Computed values

According to rev-vdW-DF2, Al(N(CH3)3) adsorbed on Al/Co-terminated CoAl(110) (remark: this method missed its lab check) has a formation energy relative to Al(s), CH4(g), NH3(g) and H2(g) of 0.60 eV. At the RPBE + defect scattering theory level, a substitutional zirconium dopant (ZrRu) in ruthenium (space group P6_3/mmc, no. 194) shows an orientationally averaged specific residual resistivity (dilute limit) of 4.45 μΩ cm per at.%. At the PBEsol (partly with r2SCAN force constants) + T-matrix and Boltzmann transport level, a tin dopant on a hafnium site (SnHf) in monoclinic hafnium oxide (space group P2_1/c, no. 14) (defects of charge -2 at 1×10²⁰ cm⁻³, no scattering by free electrons or holes, mean over crystal directions) (remark: the same calculation in r2SCAN missed its lab check on dopants that give free carriers; the defect's scattering is probably a little low; the host's anharmonic force constants fit less well than usual) shows a lattice thermal conductivity (LTC) at T = 200 K of 16.5 W/m-K, a lattice thermal conductivity (LTC) at T = 400 K of 8.40 W/m-K and a lattice thermal conductivity (LTC) at T = 600 K of 5.84 W/m-K. According to PBEsol on HSE06 geometries, a titanium dopant on a zirconium site (TiZr) in monoclinic zirconia (space group P2_1/c, no. 14) (charge +2, spin 1, about C1 symmetry, nucleus: O with 3 Zr at 2.06 to 2.14 Å, 4.99 Å from the atom with the most spin) (remark: a lower, rearranged state exists) has a ¹⁷O hyperfine coupling (A_xx + A_yy + A_zz)/3 of -2.47 MHz, a uniaxial hyperfine constant b of the oxygen-17 nucleus (A∥ = a + 2b) of -5.62 MHz and a Voronoi atomic spin population ρ of 0.072 electrons.